Simulation summary

crystal; space group; functional; result
tetragonal Rh9IrZn2; No. 123; DFT (r2SCAN); "real dielectric function ε_1(633 nm) -28; absorptive part ε_2 of the complex permittivity for 633 nm light 31"
orthorhombic SrTa2N4; No. 63; DFT (r2SCAN); "effective mass of holes in the c direction 0.63 mₑ; a-axis hole effective mass 0.96 mₑ; hole eff. mass (b direction) 2.4 mₑ"
KCuSbI6; C2; r2SCAN+U+rVV10; heat of formation -0.55 eV/atom
rhombohedral TlErS2; No. 166; r2SCAN+rVV10; "average volume of thallium atoms by Bader partitioning 28.9 Å3; average volume of erbium atoms by Bader partitioning 14.8 Å3; average volume of sulfur atoms by Bader partitioning 28.4 Å3"
tetragonal Sr3Sc2O5Cl2; No. 139; DFT (r2SCAN); splitting of the top two valence bands 0.01 eV
hexagonal Tm5NiPb3; No. 193; DFT (r2SCAN); density of states at the Fermi level with spin-orbit coupling 0.71 per eV per atom
Li3CoMnO5; C2/m; hybrid DFT (HSE06); computed bandgap energy 3.72 eV
orthorhombic CrNi5Pt6; No. 71; DFT (r2SCAN); volume per atom 13.3 A^3/atom